Simulation summary

According to PBEsol, rutile stannic oxide [No. 136] (-1.5% uniaxial strain along [100]) (remark: doubtful) has a lowest optical phonon at the zone centre (negative if imaginary) of 105.0 cm⁻¹.
At the PBE+U level, perovskite gadolinium scandate shows an energy of formation of -3.91 eV per atom.
At the PBEsol level, Mg3Zn5O8 [P3m1] (P3m1 order with 25% unlike pairs) shows a density of 4.632 g/cm³, a mean distance to the nearest neighbour of 1.971 Å, a lattice constant a of 3.254 Å and a lattice constant c of 20.63 Å.
At the rev-vdW-DF2 level, ScHO2 [Cmc21] (remark: doubtful) shows a mean electron mass of 1.73 electron masses.
At the HSE03 level, bismuth thiophosphate [No. 82] shows a computed smallest direct gap of 1.706 eV.
At the HSE06@PBE level, glaserite K3NaS2O8 shows a computed smallest direct gap of 7.569 eV.
At the rev-vdW-DF2 level, Li1 O2 Sb1 [No. 99] (+0.8% uniaxial strain along [110]) shows an energy relative to the unstrained cell of 0.565 meV/atom and a uniaxial stress, positive in tension of 1.443 GPa.
At the PW91 level, Hf2 O8 Ti1 W1 [No. 6] (-0.8% biaxial strain in the (001) plane) shows a density of states within about 0.4 eV of the Fermi level of 0.346 states/eV per atom, a spin polarisation near the Fermi level of 23.08 % and a largest spin moment on one atom of 0.267 μB.